First-principles data

With r2SCAN, we obtain for Ti8Cd (I4/mmm, No. 139) a ΔEf of 0.02 eV/atom.
Calculations on Co3Ni3GeSi5 (Pmm2, No. 25) with PET-OMat-S (machine-learned potential) yield a ΔEf of -0.37 eV/atom.